| formula | space group | case | method | ¹⁷O Fermi contact term [MHz] | ¹⁷O anisotropic HFCC A_aniso (A∥ = A_iso + 2A_aniso) [MHz] | quadrupolar coupling constant χ of oxygen-17 [MHz] | local spin population from Voronoi analysis [electrons] |
|---|---|---|---|---|---|---|---|
| monoclinic ZrO2 | #14 | O_i–O_i complex, charge +1, spin 1/2, about C1 symmetry, nucleus: O with 3 Zr at 2.06 to 2.14 Å and 1 O at 2.28 Å, 2.28 Å from the atom with the most spin | DD-PBE0 on HSE06 geometries | -22.2 | -18.5 | 1.12 | 0.107 |
| ZnO | - | point defect Se_O, charge +1, spin 1/2, about C1 symmetry, nucleus: O with 4 Zn at 1.95 to 1.99 Å, 3.27 Å from the atom with the most spin | PBEsol on HSE06 geometries | -6.81 | -8.73 | 0.58 | 0.055 |